## bare RuAl(110) surface, surface Al atom (bonded to 6 Ru and 4 Al, and to Ta of the adsorbate; level with the adsorbate-free surface's top heavy atom; one of 2 alike) beside reacted TaCl5 (split into Cl4Ta (on Al and Ru) and Cl (on Al and Ru)), at a coverage of 1.00/nm²
r2SCAN+rVV10 results
remark: other products may be lower
shortest bond length Al-Ru: 2.52 Å
longest bond length Al-Ru: 2.59 Å
shortest bond length Al-Al: 2.92 Å
longest bond length Al-Al: 2.98 Å
bond length Al-Ta (to the adsorbate): 3.11 Å